Crystal  Symmetry  Theory  Result
Pt3AlB  R-3c  r²SCAN  Pt 5d PDOS per atom integrated over occupied states 8.9; occupied Pt 5d band center relative to the Fermi level -4.31 eV; Al 3p PDOS per atom integrated over occupied states 2.1; occupied Al 3p band center relative to the Fermi level -5.04 eV; B 2p PDOS per atom integrated over occupied states 2.5; occupied B 2p band center relative to the Fermi level -5.59 eV
Nb4ZnC3  P6_3/mmc  r²SCAN  Nb 4d PDOS per atom integrated over occupied states 4.1; occupied Nb 4d band center relative to the Fermi level -3.44 eV; Zn 3d PDOS per atom integrated over occupied states 9.9; occupied Zn 3d band center relative to the Fermi level -6.62 eV; C 2p PDOS per atom integrated over occupied states 3.2; occupied C 2p band center relative to the Fermi level -4.36 eV
Sc5In2Si2  Cmce  r²SCAN  Si 3p PDOS per atom integrated over occupied states 3.3; occupied Si 3p band center relative to the Fermi level -2.76 eV
CaLaFeTiO6  Pc  r2SCAN+U  La 5d PDOS per atom integrated over occupied states 1.2; lanthanum 5d band centre (filled states only, valence band top at zero) -2.85 eV; La 4f PDOS per atom integrated over occupied states 0.2; lanthanum 4f band centre (filled states only, valence band top at zero) -1.83 eV; Fe 3d PDOS per atom integrated over occupied states 5.6; iron 3d band centre (filled states only, valence band top at zero) -5.52 eV